{"formula": "MgZn2Te3", "sg": "P3m1", "case": "(11-20) surface, 4.4 Å film", "xc": "DFT-PBEsol", "surface energy per unit area [J/m2]": 0.28}
{"formula": "InAlO3", "sg": "Cc", "case": "(010) surface, 12.1 Å film", "xc": "DFT-PBE", "E_vac − E_VBM [eV]": 6.55}
{"formula": "MoSeTe", "sg": "No. 164", "case": "two-dimensional structure, 4 monolayers", "xc": "DFT (LDA)", "conduction-band effective mass [m0]": 0.59}
{"formula": "CsI", "case": "(001) film, about 8 Å thick, with K for the outermost Cs", "xc": "DFT-PBEsol", "calculated bandgap [eV]": 3.75}
{"formula": "AlGaIn2Sb4", "sg": "No. 25", "xc": "PET-OMat-S (machine-learned potential)", "elastic Debye temperature θ_D [K]": 213.2}
{"formula": "Ga3AlGeO8", "sg": "Cm", "xc": "HSE06@PBE", "calculated largest spacing between adjacent energy levels near the Fermi level [eV]": 4.470, "calculated gap between the highest occupied and lowest unoccupied levels [eV]": 4.470}
{"formula": "PAsO4", "case": "fluorine dopant on an oxygen site (site 1 of 3) in a sheet, substitution level 1/16", "xc": "DFT-PBE", "remark": "doubtful", "cell length b [Å]": 7.931}
{"formula": "SnZnCs6S6", "sg": "No. 8", "case": "chlorine dopant on a sulfur site (site 2 of 4), substitution level 1/12", "xc": "DFT-PBE", "total spin magnetic moment of the cell [Bohr magnetons]": 1, "max. atomic spin moment m_s [Bohr magnetons]": 0.447}
{"formula": "Bi4Te3S3", "case": "sheet", "xc": "PBE0@PBE", "EA [eV]": 4.65}
{"formula": "MoNbCN", "sg": "No. 186", "case": "boron dopant on a carbon site, substitution level 1/8", "xc": "PET-OMat-S (machine-learned potential)", "substitution energy [eV]": 0.48}
{"formula": "W2Mo2S7Se", "sg": "Cm", "case": "neutral W vacancy (next to 4 S and 2 Se), 24-atom cell", "xc": "PBE+D3(BJ)", "mean outward displacement of first-shell atoms from the defect site [Å]": -0.010, "maximum change in position of a host atom [Å]": 0.463}
{"formula": "InTaS2", "sg": "No. 187", "xc": "DFT-PBEsol", "remark": "doubtful: it includes the strain energy of another functional's geometry", "enthalpy of formation [eV per atom]": -1.01}
{"formula": "In2PSb(11-20)", "sg": "No. 156", "case": "8.9 Å thick", "xc": "HSE06+D3(BJ)", "E_vac − E_VBM [eV]": 5.30}
{"formula": "MoWO6", "sg": "No. 63", "xc": "rSCAN", "calculated largest spacing between adjacent energy levels near the Fermi level [eV]": 0.528, "calculated gap between the highest occupied and lowest unoccupied levels [eV]": 0.528}
{"formula": "Ni2GeSi(100)", "sg": "No. 4", "case": "4.6 Å thick", "xc": "MACE-MPA-0 (machine-learned potential)", "surface energy per unit area [J/m2]": 0.79}
{"formula": "Mo2CSi", "sg": "No. 187", "xc": "SevenNet-0 (machine-learned potential)", "volume per atom [Å³/atom]": 12.9}